First-principles data

bare W(110), bis(ethylcyclopentadienyl)ruthenium adsorbed on a full inhibitor layer of butylphosphonic acid (bound by BuPO3H2 → PC4H10O3* + ½ H2; 5.4 per nm²), 1.48 nm² cell | r²SCAN+rVV10 (remark: not checked against measurements) | molecular adsorption energy (negative if bound): -0.59 eV